N dangling bond (backed by two Si) with added H near the interface of nitrided SiO2 on Si(001), 2.0 Å into the a-SiO₂ from interface 2 by HISS (remark: one site in one model; a lower structure may be missing; the same calculation in HSE06 missed its lab check) → binding energy with respect to atomic H (positive = exothermic binding), q = 0 → 0 5.23 eV, binding energy referenced to a single H atom in vacuum (p-type limit with E_F at the Si VBM, positive for exothermic binding) 5.23 eV, H binding energy with respect to the isolated atom, Fermi energy at the centre of the Si band gap (positive if binding is favourable) 4.57 eV, hydrogen binding energy referenced to the free atom for a Fermi level at the silicon conduction band edge (positive when bound) 3.87 eV
H-decorated O vacancy near the interface of amorphous Al₂O₃ on amorphous SiO₂, 0.6 Å into the a-Al₂O₃ from interface 1 by DFT-r2SCAN (remark: one site in one model; a lower structure may be missing; the passivant doesn't stay bonded at the defect; its depth differs with its charge; not checked against measurements) → binding energy with respect to atomic H (positive = exothermic binding), q = +2 → +2 0.76 eV
H-decorated O vacancy near the interface of amorphous HfO₂ on amorphous In₃GaZn₂O₈, 0.5 Å into the a-In₃GaZn₂O₈ from interface 2 by HISS (remark: one site in one model; the defect moves or rebonds away from this site; a lower structure may be missing; the passivant doesn't stay bonded at the defect; includes a wider rearrangement of the stack; not checked against measurements) → E_bind of H (isolated-atom reference, positive = stable against loss of the atom), E_F at the amorphous In₃GaZn₂O₈ VBM 5.26 eV, binding energy E_b referenced to an isolated H atom, positive for a bound state, for the Fermi level at the middle of the amorphous In₃GaZn₂O₈ band gap 3.66 eV
an O vacancy with added H near the interface of amorphous HfO2 on monolayer WSe2, 2.0 Å into the amorphous HfO2 from interface 1 by HSE06+D3(BJ) (remark: one site in one model; not checked against measurements) → binding energy with respect to atomic H (positive = exothermic binding), q = +1 → +1 3.81 eV
H-decorated O vacancy near the interface of amorphous HfO₂ on amorphous In₂O₃, 0.6 Å into the a-In₂O₃ from interface 1 by DFT-HSE06 (remark: one site in one model; the passivant doesn't stay bonded at the defect; not checked against measurements) → binding energy with respect to atomic H (positive = exothermic binding), q = +1 → +1 4.17 eV
H-decorated O vacancy near the interface of amorphous HfO₂ on amorphous InGa₃Zn₂O₈, 1.4 Å into the a-InGa₃Zn₂O₈ from interface 1 by DFT-r2SCAN (remark: one site in one model; includes a wider rearrangement of the stack; a lower structure may be missing; the passivant doesn't stay bonded at the defect; not checked against measurements) → binding energy with respect to atomic H (positive = exothermic binding), q = +2 → +2 1.39 eV
near-interface Al_Zn plus H in an a-HfO₂/a-InGaZn₄O₇ stack, 0.1 Å into the a-InGaZn₄O₇ from interface 1 by DFT-HSE06 (remark: one site in one model; not checked against measurements) → E_bind of H (isolated-atom reference, positive = stable against loss of the atom), E_F at the amorphous InGaZn₄O₇ VBM 5.31 eV, binding energy E_b referenced to an isolated H atom, positive for a bound state, for the Fermi level at the middle of the amorphous InGaZn₄O₇ band gap 4.08 eV, energy released on binding a free H atom, with the Fermi level at the conduction-band minimum of amorphous InGaZn₄O₇ 2.84 eV
an O vacancy with added H near the interface of amorphous HfO2 on amorphous InGaZnO4, 0.0 Å into the amorphous HfO2 from interface 1 by HISS (remark: one site in one model; includes a wider rearrangement of the stack; not checked against measurements) → binding energy with respect to atomic H (positive = exothermic binding), q = +1 → +1 4.60 eV
V_O + H near the HfO₂/Si(001) interface, 0.3 Å into the amorphous HfO2 from interface 1, the upper (001) face of Si against HfO2 by DFT-r2SCAN (remark: one site in one model; the passivant doesn't stay bonded at the defect; its depth differs with its charge; not checked against measurements) → binding energy with respect to atomic H (positive = exothermic binding), q = +1 → +1 3.61 eV
H-decorated In vacancy near the interface of amorphous Al₂O₃ on amorphous In₃GaZn₂O₈, 2.3 Å into the a-In₃GaZn₂O₈ from interface 1 by HISS (remark: one site in one model; includes a wider rearrangement of the stack; not checked against measurements) → binding energy with respect to atomic H (positive = exothermic binding), q = -1 → -1 3.81 eV
oxygen vacancy with incorporated hydrogen near the interface of amorphous SiO₂ on amorphous InGaZnO₄, model 2, 6.6 Å into the a-InGaZnO₄ from interface 1 by DFT-r2SCAN (remark: one site in one model; a nearby site is lower; a lower state of another sort isn't counted; a lower structure may be missing; the passivant doesn't stay bonded at the defect; not checked against measurements) → binding energy with respect to atomic H (positive = exothermic binding), q = +2 → +2 3.11 eV
H-decorated O vacancy near the interface of amorphous Al₂O₃ on amorphous InGaZnO₄, 1.6 Å into the a-InGaZnO₄ from interface 2 by DFT-r2SCAN (remark: one site in one model; includes a wider rearrangement of the stack; not checked against measurements) → binding energy with respect to atomic H (positive = exothermic binding), q = +1 → +1 3.22 eV
near-interface O vacancy with H incorporated in an amorphous Al₂O₃/bixbyite In₂O₃(001) stack, in bixbyite In₂O₃, 0.0 Å from interface 1 by DFT-HSE06 (remark: one site in one model; the passivant doesn't stay bonded at the defect; a nearby site is lower; a lower state of another sort isn't counted; not checked against measurements) → E_bind referenced to a free H atom (Fermi energy at the VBM of bixbyite-phase In₂O₃, positive if favorable) 4.87 eV, E_b vs. free H atom (E_F = E_v + E_g/2 in bixbyite In₂O₃, > 0 if bound) 3.57 eV
O on As's site with added H near the interface of Al2O3 on As-terminated In0.5Ga0.5As(001), 4.4 Å into the In0.5Ga0.5As from interface 1, the upper As-terminated (001) face of In0.5Ga0.5As against Al2O3 by DFT-HSE06 (remark: one site in one model; includes a wider rearrangement of the stack; not checked against measurements) → BE w.r.t. free H atom (positive = bound, E_F at In₀.₅Ga₀.₅As CB edge) 2.59 eV
an N dangling bond (backed by two Si) with added H near the interface of Si2N2O on Si(001), 4.7 Å into the amorphous Si2N2O from interface 2 by DFT-HSE06 (remark: one site in one model; a lower structure may be missing; not checked against measurements) → binding energy with respect to atomic H (positive = exothermic binding), q = 0 → 0 5.13 eV, binding energy referenced to a single H atom in vacuum (p-type limit with E_F at the Si VBM, positive for exothermic binding) 4.79 eV, H binding energy with respect to the isolated atom, Fermi energy at the centre of the Si band gap (positive if binding is favourable) 4.23 eV, hydrogen binding energy referenced to the free atom for a Fermi level at the silicon conduction band edge (positive when bound) 3.67 eV
Ge on Ga's site with added H near the interface of amorphous Al2O3 on amorphous InGa3Zn2O8, 2.1 Å into the amorphous InGa3Zn2O8 from interface 1 by HISS (remark: one site in one model; includes a wider rearrangement of the stack; not checked against measurements) → binding energy with respect to atomic H (positive = exothermic binding), q = +1 → +1 1.58 eV, E_bind of H (isolated-atom reference, positive = stable against loss of the atom), E_F at the amorphous InGa₃Zn₂O₈ VBM 6.06 eV, binding energy E_b referenced to an isolated H atom, positive for a bound state, for the Fermi level at the middle of the amorphous InGa₃Zn₂O₈ band gap 4.16 eV, energy released on binding a free H atom, with the Fermi level at the conduction-band minimum of amorphous InGa₃Zn₂O₈ 2.70 eV
Si-site C complexed with H in the vicinity of the interface between SiO₂ and basal-plane 4H-SiC, 0.8 Å deep in 4H-SiC, interface 1, Si-face (0001) 4H-SiC/SiO₂ by DFT-r2SCAN (remark: one site in one model; includes a wider rearrangement of the stack; the passivant doesn't stay bonded at the defect; its depth differs with its charge; not checked against measurements) → binding energy with respect to atomic H (positive = exothermic binding), q = +2 → +2 2.12 eV
a Ga dangling bond (backed by three N) with added H near the interface of SiO2 on the polar faces of Al0.25Ga0.75N, 0.5 Å into the Al0.25Ga0.75N from interface 1, the metal face, (0001), of Al0.25Ga0.75N against SiO2 by DFT-r2SCAN (remark: one site in one model; a lower structure may be missing; the passivant doesn't stay bonded at the defect; the defect moves or rebonds away from this site; not checked against measurements) → E_b vs. free H atom (E_F = E_V of Al₀.₂₅Ga₀.₇₅N, positive when bound) 3.59 eV
a Si dangling bond (backed by two Si and one O) with added H near the interface of HfO2/nitrided SiO2 on Si(001), 0.4 Å into the Si from interface 4, the lower (001) face of Si against SiO2 by DFT-HSE06 (remark: one site in one model; a lower structure may be missing; this method missed its lab check) → binding energy with respect to atomic H (positive = exothermic binding), q = 0 → 0 3.65 eV, binding energy referenced to a single H atom in vacuum (p-type limit with E_F at the Si VBM, positive for exothermic binding) 3.41 eV, H binding energy with respect to the isolated atom, Fermi energy at the centre of the Si band gap (positive if binding is favourable) 3.65 eV, hydrogen binding energy referenced to the free atom for a Fermi level at the silicon conduction band edge (positive when bound) 3.61 eV
regular Si-Si bond with added H near the interface of Si4O5N2 on Si(001), in the silicon, 1.0 Å away from interface 1 by HISS (remark: one site in one model; the defect moves or rebonds away from this site; not checked against measurements) → binding energy with respect to atomic H (positive = exothermic binding), q = 0 → 0 1.51 eV, hydrogen binding energy referenced to the free atom for a Fermi level at the silicon conduction band edge (positive when bound) 1.51 eV
H-decorated O vacancy near the interface of amorphous HfO₂ on amorphous SiO₂, 0.3 Å into the a-HfO₂ from interface 1 by DFT-r2SCAN (remark: one site in one model; not checked against measurements) → binding energy with respect to atomic H (positive = exothermic binding), q = +1 → +1 4.08 eV, binding energy with respect to atomic H (positive = exothermic binding), q = 0 → 0 1.85 eV
N dangling bond (backed by three Ga) with added H near the interface of Si3N4 on the polar faces of Al0.25Ga0.75N, 1.0 Å from the Si₃N₄/N-face Al₀.₂₅Ga₀.₇₅N(000-1) interface (interface 2), on the Al₀.₂₅Ga₀.₇₅N side by DFT-r2SCAN (remark: one site in one model; a lower structure may be missing; not checked against measurements) → binding energy with respect to atomic H (positive = exothermic binding), q = 0 → 0 4.60 eV, E_b vs. free H atom (E_F = E_V of Al₀.₂₅Ga₀.₇₅N, positive when bound) 4.60 eV, binding energy with respect to free atomic hydrogen for a mid-gap Fermi level in Al₀.₂₅Ga₀.₇₅N (positive means favourable) 4.28 eV, BE w.r.t. free H atom (positive = bound, E_F at Al₀.₂₅Ga₀.₇₅N CB edge) 2.83 eV
a Ge dangling bond (backed by three Ge) with added H near the interface of GeO2 on Ge(001) (model 2), 2.3 Å into the Ge from interface 1 by DFT-r2SCAN (remark: one site in one model; a lower structure may be missing; not checked against measurements) → binding energy with respect to atomic H (positive = exothermic binding), q = 0 → 0 3.15 eV, binding energy referenced to a single H atom in vacuum (p-type limit with E_F at the Ge VBM, positive for exothermic binding) 2.94 eV, H binding energy with respect to the isolated atom, Fermi energy at the centre of the Ge band gap (positive if binding is favourable) 2.81 eV, hydrogen binding energy referenced to the free atom for a Fermi level at the germanium conduction band edge (positive when bound) 2.68 eV
Ge dangling bond (backed by two Ge and one Si) with added H near the interface of SiO2 on relaxed Si0.25Ge0.75(001), at a depth of 0.5 Å in the Si₀.₂₅Ge₀.₇₅ from interface 2 by HISS (remark: one site in one model; a lower structure may be missing; the same calculation in HSE06 missed its lab check) → binding energy with respect to atomic H (positive = exothermic binding), q = 0 → 0 3.26 eV, E_b vs. free H atom (E_F = E_V of Si₀.₂₅Ge₀.₇₅, positive when bound) 3.26 eV, binding energy with respect to free atomic hydrogen for a mid-gap Fermi level in Si₀.₂₅Ge₀.₇₅ (positive means favourable) 3.26 eV, BE w.r.t. free H atom (positive = bound, E_F at Si₀.₂₅Ge₀.₇₅ CB edge) 2.78 eV